According to r2SCAN+D3(BJ), CuC2NH2Br (space group P-1) ((010) in-plane biaxial strain of -1.2%) (remark: without LO-TO splitting) has a top optical phonon of 3193 cm-1. According to rVV10, V3MoS5Se3 (space group P3m1) (remark: without LO-TO splitting) has a top optical phonon of 429 cm-1. At the DFT-r2SCAN level, Cu2HgSnSe2Te2 (space group Fmm2) (remark: without LO-TO splitting) shows a top optical phonon of 208 cm-1. According to DFT (LDA), α-ThSi2-type LaGe2 (space group I41/amd) (remark: without LO-TO splitting) has a top optical phonon of 211 cm-1. According to DFT-PBEsol, MgZrPdGa (space group F-43m) (remark: without LO-TO splitting) has a top optical phonon of 259 cm-1. According to DFT-r2SCAN, MnNi5 (space group Cmmm) (strained +1.12% in shear between [100] and [010]) (remark: without LO-TO splitting) has a top optical phonon of 289 cm-1. At the DFT-r2SCAN level, CdPt5P (space group P4/mmm) (remark: without LO-TO splitting) shows a top optical phonon of 323 cm-1. At the SOGGA11 level, Sr2AuP (space group Fm-3m) (remark: without LO-TO splitting) shows a top optical phonon of 128 cm-1. At the DFT-PBEsol level, KInS (space group P21/m) (remark: without LO-TO splitting) shows a top optical phonon of 226 cm-1. According to PET-MAD-S 1.6 (machine-learned potential), CsNbCl6 (space group R-3) (at 8 GPa) (remark: without LO-TO splitting) has a top optical phonon of 396 cm-1. At the DFT-HSE06 level, BaRh2Sb2 (space group I4/mmm) (remark: without LO-TO splitting) shows a top optical phonon of 227 cm-1. At the DFT-PBEsol level, CaScCu2Pb2 (space group P-3m1) (+1.5% biaxial strain in the (0001) plane, other dimensions held) (remark: without LO-TO splitting) shows a top optical phonon of 208 cm-1.